First-principles data

HSE06 on r²SCAN geometries gives an O atom (bonded to 3 Ga; 3.78 Å from the defect) at interstitial H (charge +1; as a hydroxyl; nearest metals Ga at 2.4 Å, In at 2.7 Å, Ga at 2.8 Å, Zn at 2.9 Å and In at 3.5 Å) in amorphous InGaZnO4 of low density (5.53 g/cm³) (remark: such values missed their lab check; a learned potential made the glass) a nuclear quadrupole coupling constant C_Q of ¹⁷O of 4.81 MHz.